formula	space group	functional	remark	result
tetragonal Sc5 Si1 Te4	I4/m, tetragonal	MGGAC	-	average DOS within approximately ±0.4 eV of the Fermi level 0.510 states/eV per atom
orthorhombic Al4 Co1 Ni1 Pt4	Amm2, orthorhombic	DFT (r2SCAN)	doubtful: the cell and its end members may not have kept one structure	excess enthalpy over a mechanical mixture of Cmmm Pt₄NiAl₅ and Cmmm Pt₄NiCo₅ -36.47 meV/atom